Simulation summary

Within r2SCAN meta-GGA, the tetragonal Ti3AuAl2 (110) surface [P4/mmm] (8.0 Å film) is found to have a mean nearest-neighbour (NN) spacing of 2.787 Å, a film thickness (nucleus to nucleus) of 6.056 Å and a minimum distance between any two atoms of 2.783 Å.